DFT results

r²SCAN gives an O atom (bonded to 2 In and 2 Ga; to 1 In and 2 Ga without the defect; 3.20 Å from the defect) at an O vacancy (charge 0; the missing O was bonded to 2 In and 2 Ga; nearest metals In at 1.8 Å, Ga at 1.8 Å, In at 2.1 Å, Ga at 2.3 Å and Ga at 3.7 Å) in a-In-Ga-O (cation ratio In:Ga = 2:1) (remark: not checked against measurements; a learned potential made the glass; with the core hole its sign may differ) an O 1s XPS binding energy shift (initial-state approximation) referenced to the mean of all O sites in the defect-free film of -0.39 eV and a defect-induced initial-state shift in the O 1s binding energy of the same atom of -0.34 eV. r²SCAN gives an O atom (bonded to 2 In and 2 Ga; to 2 In and 1 Ga without the defect; 2.73 Å from the defect) at interstitial H (charge -1; as H on metal; nearest metals Zn at 1.8 Å, In at 1.8 Å, In at 2.7 Å, Zn at 3.3 Å and Zn at 3.3 Å) in amorphous In-Ga-Zn oxide (In:Ga:Zn = 3:2:1) (remark: not checked against measurements; a learned potential made the glass; usually not the lowest form at this charge; without the cell's charged background, about 0.2 eV higher per unit of positive charge; with the core hole its sign may differ) an O 1s XPS binding energy shift (initial-state approximation) referenced to the mean of all O sites in the defect-free film of 0.25 eV and a defect-induced initial-state shift in the O 1s binding energy of the same atom of 0.19 eV. r²SCAN gives an O atom (bonded to 1 In, 1 Ga and 1 Zn; 2.81 Å from the defect) at an O vacancy (charge 0; the missing O was bonded to 2 Ga and 1 Zn; nearest metals Ga at 1.6 Å, Ga at 1.9 Å, Zn at 2.6 Å, Ga at 3.0 Å and Ga at 3.1 Å) in amorphous In-Ga-Zn oxide (In:Ga:Zn = 1:2:1) (remark: not checked against measurements; a learned potential made the glass; with the core hole its sign may differ) an O 1s XPS binding energy shift (initial-state approximation) referenced to the mean of all O sites in the defect-free film of -0.22 eV and a defect-induced initial-state shift in the O 1s binding energy of the same atom of 0.12 eV. r²SCAN predicts that an O atom (bonded to 2 Ga and 3 Zn; to 2 Ga and 2 Zn without the defect; 3.16 Å from the defect) at an O vacancy with one H 2.7 Å away (charge -1; as H on metal; the missing O was bonded to 1 In and 3 Zn; the metals nearest to the vacant site are In at 1.4 Å, Zn at 2.2 Å, Zn at 2.4 Å, Zn at 3.0 Å and In at 3.2 Å) in non-crystalline InGaZnO4 (remark: not checked against measurements; a learned potential made the glass; metals trap two of the electrons, and in HSE06 such forms are almost never as stable as charge +1; includes a lasting rearrangement of the glass; without the cell's charged background, about 0.2 eV higher per unit of positive charge; with the core hole its sign may differ) has an O 1s XPS binding energy shift (initial-state approximation) referenced to the mean of all O sites in the defect-free film of 0.11 eV and a defect-induced initial-state shift in the O 1s binding energy of the same atom of 0.40 eV. r²SCAN predicts that an O atom (bonded to 1 Ga and 2 Zn; 3.61 Å from the defect) at interstitial H (charge -1; as a hydroxyl; nearest metals Zn at 2.4 Å, Ga at 2.4 Å, Ga at 2.6 Å, Ga at 2.8 Å and Zn at 3.1 Å) in amorphous In-Ga-Zn oxide (In:Ga:Zn = 1:3:6) (remark: not checked against measurements; a learned potential made the glass; metals trap two of the electrons, and in HSE06 such forms are almost never as stable as charge +1; without the cell's charged background, about 0.2 eV higher per unit of positive charge; with the core hole its sign may differ) has an O 1s XPS binding energy shift (initial-state approximation) referenced to the mean of all O sites in the defect-free film of -0.20 eV and a defect-induced initial-state shift in the O 1s binding energy of the same atom of 0.20 eV. r²SCAN gives an O atom (bonded to 1 In and 2 Ga; 3.78 Å from the defect) at interstitial H (charge +1; as a hydroxyl; nearest metals Zn at 2.5 Å, Zn at 2.5 Å, In at 2.6 Å, In at 2.7 Å and In at 2.8 Å) in amorphous multicomponent oxide with In, Ga and Zn cations in a mole ratio of 1:3:2 (remark: not checked against measurements; a learned potential made the glass; without the cell's charged background, about 0.2 eV higher per unit of positive charge; with the core hole its sign may differ) an O 1s XPS binding energy shift (initial-state approximation) referenced to the mean of all O sites in the defect-free film of -0.08 eV and a defect-induced initial-state shift in the O 1s binding energy of the same atom of 0.17 eV. r²SCAN predicts that an O atom (bonded to 3 Ga; 3.18 Å from the defect) at interstitial H (charge -1; as H on metal; nearest metals Ga at 1.5 Å, Ga at 2.7 Å, Ga at 2.8 Å, Ga at 2.9 Å and Ga at 3.1 Å) in amorphous In-Ga oxide (In:Ga = 1:5) (remark: not checked against measurements; a learned potential made the glass; usually not the lowest form at this charge; without the cell's charged background, about 0.2 eV higher per unit of positive charge; with the core hole its sign may differ) has an O 1s XPS binding energy shift (initial-state approximation) referenced to the mean of all O sites in the defect-free film of -0.13 eV and a defect-induced initial-state shift in the O 1s binding energy of the same atom of -0.19 eV. r²SCAN gives an O atom (bonded to 1 In and 2 Ga; 3.91 Å from the defect) at an O vacancy (charge +2; the missing O was bonded to 3 Ga; nearest metals Ga at 2.0 Å, Ga at 2.1 Å, Ga at 2.2 Å, In at 3.2 Å and Ga at 3.7 Å) in a-In-Ga-O (cation ratio In:Ga = 1:2) (remark: not checked against measurements; a learned potential made the glass; includes a lasting rearrangement of the glass; without the cell's charged background, about 0.2 eV higher per unit of positive charge; with the core hole its sign may differ) an O 1s XPS binding energy shift (initial-state approximation) referenced to the mean of all O sites in the defect-free film of -0.12 eV and a defect-induced initial-state shift in the O 1s binding energy of the same atom of -0.07 eV. r²SCAN predicts that an O atom (bonded to 1 In and 2 Ga; 2.69 Å from the defect) at an O vacancy holding one H (charge -1; as H on metal; the missing O was bonded to 1 In and 2 Ga; nearest metals Ga at 1.7 Å, In at 2.0 Å, Ga at 3.0 Å, Ga at 3.5 Å and Ga at 3.5 Å) in amorphous In-Ga oxide (In:Ga = 1:1) (remark: not checked against measurements; a learned potential made the glass; it may ionize in a larger cell; metals trap two of the electrons, and in HSE06 such forms are almost never as stable as charge +1; includes a lasting rearrangement of the glass; without the cell's charged background, about 0.2 eV higher per unit of positive charge; with the core hole its sign may differ) has an O 1s XPS binding energy shift (initial-state approximation) referenced to the mean of all O sites in the defect-free film of 0.62 eV and a defect-induced initial-state shift in the O 1s binding energy of the same atom of 0.48 eV. r²SCAN predicts that an O atom (bonded to 1 In and 2 Ga; 3.08 Å from the defect) at an O vacancy holding two H (charge 0; as two H on metals; the missing O was bonded to 1 In and 2 Ga; nearest metals In at 1.9 Å, Ga at 2.0 Å, Ga at 2.5 Å, Ga at 3.2 Å and Ga at 3.6 Å) in amorphous multicomponent oxide with In, Ga and Zn cations in a mole ratio of 2:3:1 (remark: not checked against measurements; a learned potential made the glass; includes a lasting rearrangement of the glass; with the core hole its sign may differ) has an O 1s XPS binding energy shift (initial-state approximation) referenced to the mean of all O sites in the defect-free film of 0.33 eV and a defect-induced initial-state shift in the O 1s binding energy of the same atom of 0.00 eV. r²SCAN gives an O atom (bonded to 2 In and 2 Zn; 3.45 Å from the defect) at an O vacancy (charge +2; the missing O was bonded to 3 In and 1 Zn; nearest metals In at 2.3 Å, Zn at 2.4 Å, In at 2.7 Å, In at 2.8 Å and In at 3.0 Å) in a-In-Zn-O (cation ratio In:Zn = 2:1) (remark: not checked against measurements; a learned potential made the glass; includes a lasting rearrangement of the glass; without the cell's charged background, about 0.2 eV higher per unit of positive charge; with the core hole its sign may differ) an O 1s XPS binding energy shift (initial-state approximation) referenced to the mean of all O sites in the defect-free film of 0.39 eV and a defect-induced initial-state shift in the O 1s binding energy of the same atom of 0.38 eV. r²SCAN predicts that an O atom (bonded to 2 In and 2 Zn; 3.61 Å from the defect) at an O vacancy (charge +2; the missing O was bonded to 2 In and 1 Zn; nearest metals Zn at 2.3 Å, In at 2.5 Å, In at 2.9 Å, Zn at 3.2 Å and In at 3.2 Å) in a-In-Zn-O (cation ratio In:Zn = 5:1) (remark: not checked against measurements; a learned potential made the glass; without the cell's charged background, about 0.2 eV higher per unit of positive charge; with the core hole its sign may differ) has an O 1s XPS binding energy shift (initial-state approximation) referenced to the mean of all O sites in the defect-free film of 0.33 eV and a defect-induced initial-state shift in the O 1s binding energy of the same atom of 0.23 eV. r²SCAN gives an O atom (bonded to 3 Ga; 3.65 Å from the defect) at an O vacancy holding two H (charge +2; as one H on metal and a hydroxyl; the missing O was bonded to 1 In, 1 Ga and 1 Zn; nearest metals Ga at 2.1 Å, Zn at 2.2 Å, In at 2.7 Å, Ga at 2.8 Å and Zn at 3.1 Å) in amorphous multicomponent oxide with In, Ga and Zn cations in a mole ratio of 1:4:1 (remark: not checked against measurements; a learned potential made the glass; without the cell's charged background, about 0.2 eV higher per unit of positive charge; with the core hole its sign may differ) an O 1s XPS binding energy shift (initial-state approximation) referenced to the mean of all O sites in the defect-free film of 0.15 eV and a defect-induced initial-state shift in the O 1s binding energy of the same atom of 0.18 eV. r²SCAN gives an O atom (bonded to 3 In and 1 Ga; 2.88 Å from the defect) at interstitial H (charge -1; as a hydroxyl; nearest metals In at 2.6 Å, Zn at 2.6 Å, Zn at 2.6 Å, In at 2.7 Å and In at 2.8 Å) in amorphous multicomponent oxide with In, Ga and Zn cations in a mole ratio of 2:1:2 (remark: not checked against measurements; a learned potential made the glass; it may ionize in a larger cell; metals trap two of the electrons, and in HSE06 such forms are almost never as stable as charge +1; without the cell's charged background, about 0.2 eV higher per unit of positive charge; with the core hole its sign may differ) an O 1s XPS binding energy shift (initial-state approximation) referenced to the mean of all O sites in the defect-free film of 0.41 eV and a defect-induced initial-state shift in the O 1s binding energy of the same atom of -0.32 eV. r²SCAN gives an O atom (bonded to 3 In; 2.69 Å from the defect) at interstitial H (charge -1; as H on metal; nearest metals In at 1.7 Å, In at 2.0 Å, In at 3.0 Å, In at 3.3 Å and In at 3.4 Å) in amorphous In-Ga oxide (In:Ga = 3:1) (remark: not checked against measurements; a learned potential made the glass; usually not the lowest form at this charge; without the cell's charged background, about 0.2 eV higher per unit of positive charge; with the core hole its sign may differ) an O 1s XPS binding energy shift (initial-state approximation) referenced to the mean of all O sites in the defect-free film of -0.42 eV and a defect-induced initial-state shift in the O 1s binding energy of the same atom of -0.36 eV. r²SCAN gives an O atom (bonded to 1 In and 3 Zn; 2.67 Å from the defect) at an O vacancy holding two H (charge 0; as two H on metals; the missing O was bonded to 3 In; nearest metals In at 1.9 Å, In at 2.3 Å, In at 2.4 Å, Zn at 3.2 Å and Zn at 3.3 Å) in amorphous In-Zn oxide (In:Zn = 1:1) (remark: not checked against measurements; a learned potential made the glass; includes a lasting rearrangement of the glass; with the core hole its sign may differ) an O 1s XPS binding energy shift (initial-state approximation) referenced to the mean of all O sites in the defect-free film of 0.31 eV and a defect-induced initial-state shift in the O 1s binding energy of the same atom of -0.19 eV. r²SCAN gives an O atom (bonded to 1 Ga and 2 Zn; 3.27 Å from the defect) at an O vacancy with one H 4.0 Å away (charge -1; as H on metal; the missing O was bonded to 2 Ga and 2 Zn; the metals nearest to the vacant site are Ga at 1.3 Å, Zn at 1.8 Å, Zn at 2.1 Å, Zn at 3.2 Å and Zn at 3.4 Å) in amorphous Ga-Zn oxide (Ga:Zn = 1:1) (remark: not checked against measurements; a learned potential made the glass; metals trap two of the electrons; without the cell's charged background, about 0.2 eV higher per unit of positive charge; with the core hole its sign may differ) an O 1s XPS binding energy shift (initial-state approximation) referenced to the mean of all O sites in the defect-free film of -0.94 eV and a defect-induced initial-state shift in the O 1s binding energy of the same atom of -0.52 eV. r²SCAN gives an O atom (bonded to 1 In and 3 Zn; 2.89 Å from the defect) at interstitial H (charge +1; as a hydroxyl; nearest metals In at 2.6 Å, Zn at 2.7 Å, In at 2.8 Å, In at 2.8 Å and Ga at 2.9 Å) in amorphous In-Ga-Zn oxide (In:Ga:Zn = 5:1:6) (remark: not checked against measurements; a learned potential made the glass; without the cell's charged background, about 0.2 eV higher per unit of positive charge; with the core hole its sign may differ) an O 1s XPS binding energy shift (initial-state approximation) referenced to the mean of all O sites in the defect-free film of 0.26 eV and a defect-induced initial-state shift in the O 1s binding energy of the same atom of 0.03 eV. r²SCAN predicts that an O atom (bonded to 3 Ga; 2.64 Å from the defect) at interstitial H (charge +1; as a hydroxyl; nearest metals Ga at 2.4 Å, Ga at 2.5 Å, Ga at 2.5 Å, Zn at 3.0 Å and Ga at 3.1 Å) in a-Ga-Zn-O (cation ratio Ga:Zn = 5:1) (remark: not checked against measurements; a learned potential made the glass; without the cell's charged background, about 0.2 eV higher per unit of positive charge; with the core hole its sign may differ) has an O 1s XPS binding energy shift (initial-state approximation) referenced to the mean of all O sites in the defect-free film of 0.72 eV and a defect-induced initial-state shift in the O 1s binding energy of the same atom of 0.20 eV. r²SCAN gives an O atom (bonded to 3 In and 1 Zn; 3.64 Å from the defect) at an O vacancy (charge +2; the missing O was bonded to 1 In, 1 Ga and 1 Zn; nearest metals Zn at 1.8 Å, Ga at 2.0 Å, In at 2.6 Å, In at 3.3 Å and In at 3.4 Å) in amorphous multicomponent oxide with In, Ga and Zn cations in a mole ratio of 3:1:2 (remark: not checked against measurements; a learned potential made the glass; the structure isn't a minimum in HSE06; without the cell's charged background, about 0.2 eV higher per unit of positive charge; with the core hole its sign may differ) an O 1s XPS binding energy shift (initial-state approximation) referenced to the mean of all O sites in the defect-free film of 0.20 eV and a defect-induced initial-state shift in the O 1s binding energy of the same atom of 0.23 eV. r²SCAN gives an O atom (bonded to 1 Ga and 3 Zn; 2.60 Å from the defect) at an O vacancy holding one H (charge +1; as H on metal; the missing O was bonded to 1 Ga and 3 Zn; nearest metals Zn at 1.9 Å, Ga at 2.0 Å, Zn at 2.0 Å, Zn at 2.4 Å and Zn at 3.1 Å) in amorphous Ga-Zn oxide (Ga:Zn = 1:5) (remark: not checked against measurements; a learned potential made the glass; without the cell's charged background, about 0.2 eV higher per unit of positive charge; with the core hole its sign may differ) an O 1s XPS binding energy shift (initial-state approximation) referenced to the mean of all O sites in the defect-free film of -0.42 eV and a defect-induced initial-state shift in the O 1s binding energy of the same atom of -0.29 eV. r²SCAN gives an O atom (bonded to 3 Ga; 3.63 Å from the defect) at interstitial H (charge +1; as a hydroxyl; nearest metals Ga at 2.5 Å, Ga at 2.5 Å, Ga at 2.8 Å, Ga at 2.9 Å and Ga at 3.2 Å) in non-crystalline Ga2O3 (remark: not checked against measurements; a learned potential made the glass; includes a lasting rearrangement of the glass; without the cell's charged background, about 0.2 eV higher per unit of positive charge; with the core hole its sign may differ) an O 1s XPS binding energy shift (initial-state approximation) referenced to the mean of all O sites in the defect-free film of 0.15 eV and a defect-induced initial-state shift in the O 1s binding energy of the same atom of 0.18 eV. r²SCAN gives an O atom (bonded to 1 In and 2 Ga; 3.46 Å from the defect) at interstitial H (charge +1; as a hydroxyl; nearest metals Zn at 2.5 Å, Zn at 2.5 Å, In at 2.7 Å, In at 2.7 Å and In at 2.7 Å) in amorphous multicomponent oxide with In, Ga and Zn cations in a mole ratio of 1:1:2 (remark: not checked against measurements; a learned potential made the glass; includes a lasting rearrangement of the glass; without the cell's charged background, about 0.2 eV higher per unit of positive charge; with the core hole its sign may differ) an O 1s XPS binding energy shift (initial-state approximation) referenced to the mean of all O sites in the defect-free film of 0.05 eV and a defect-induced initial-state shift in the O 1s binding energy of the same atom of 0.11 eV. r²SCAN predicts that an O atom (bonded to 2 In and 1 Zn; 3.79 Å from the defect) at interstitial H (charge +1; as a hydroxyl; nearest metals Ga at 2.5 Å, In at 2.6 Å, In at 2.6 Å, In at 2.9 Å and In at 3.1 Å) in amorphous multicomponent oxide with In, Ga and Zn cations in a mole ratio of 5:1:3 (remark: not checked against measurements; a learned potential made the glass; without the cell's charged background, about 0.2 eV higher per unit of positive charge; with the core hole its sign may differ) has an O 1s XPS binding energy shift (initial-state approximation) referenced to the mean of all O sites in the defect-free film of -0.59 eV and a defect-induced initial-state shift in the O 1s binding energy of the same atom of 0.09 eV. r²SCAN gives an O atom (bonded to 2 Ga and 1 Zn; 3.56 Å from the defect) at an O vacancy with one H 3.8 Å away (charge -1; as H on metal; the missing O was bonded to 2 Ga and 1 Zn; the metals nearest to the vacant site are Zn at 1.7 Å, Ga at 1.8 Å, Zn at 2.1 Å, Zn at 2.4 Å and Zn at 2.8 Å) in a-Ga-Zn-O (cation ratio Ga:Zn = 1:2) (remark: not checked against measurements; a learned potential made the glass; metals trap two of the electrons, and in HSE06 such forms are almost never as stable as charge +1; without the cell's charged background, about 0.2 eV higher per unit of positive charge; with the core hole its sign may differ) an O 1s XPS binding energy shift (initial-state approximation) referenced to the mean of all O sites in the defect-free film of -0.17 eV and a defect-induced initial-state shift in the O 1s binding energy of the same atom of -0.26 eV. r²SCAN predicts that an O atom (bonded to 3 In and 1 Zn; to 2 In and 1 Zn without the defect; 2.93 Å from the defect) at interstitial H (charge -1; as a hydroxyl; nearest metals Zn at 2.4 Å, Zn at 2.4 Å, In at 2.6 Å, Zn at 2.7 Å and In at 2.9 Å) in a-In-Zn-O (cation ratio In:Zn = 1:5) (remark: not checked against measurements; a learned potential made the glass; it may ionize in a larger cell; metals trap two of the electrons, and in HSE06 such forms are almost never as stable as charge +1; without the cell's charged background, about 0.2 eV higher per unit of positive charge; with the core hole its sign may differ) has an O 1s XPS binding energy shift (initial-state approximation) referenced to the mean of all O sites in the defect-free film of 0.01 eV and a defect-induced initial-state shift in the O 1s binding energy of the same atom of 0.40 eV. r²SCAN predicts that an O atom (bonded to 3 Ga; to 4 Ga without the defect; 2.71 Å from the defect) at an O vacancy holding two H (charge 0; as two H on metals; the missing O was bonded to 2 Ga and 1 Zn; nearest metals Ga at 2.0 Å, Zn at 2.0 Å, Ga at 2.3 Å, Ga at 3.2 Å and Ga at 3.2 Å) in amorphous Ga-Zn oxide (Ga:Zn = 2:1) (remark: not checked against measurements; a learned potential made the glass; with the core hole its sign may differ) has an O 1s XPS binding energy shift (initial-state approximation) referenced to the mean of all O sites in the defect-free film of 0.27 eV and a defect-induced initial-state shift in the O 1s binding energy of the same atom of 0.05 eV. r²SCAN gives an O atom (bonded to 3 In and 1 Zn; to 2 In and 2 Zn without the defect; 3.85 Å from the defect) at interstitial H (charge -1; as H on metal; nearest metals Zn at 1.7 Å, Zn at 1.8 Å, Zn at 1.9 Å, Ga at 3.5 Å and In at 3.5 Å) in amorphous multicomponent oxide with In, Ga and Zn cations in a mole ratio of 2:1:3 (remark: not checked against measurements; a learned potential made the glass; usually not the lowest form at this charge; includes a lasting rearrangement of the glass; without the cell's charged background, about 0.2 eV higher per unit of positive charge; with the core hole its sign may differ) an O 1s XPS binding energy shift (initial-state approximation) referenced to the mean of all O sites in the defect-free film of -0.02 eV and a defect-induced initial-state shift in the O 1s binding energy of the same atom of 0.16 eV.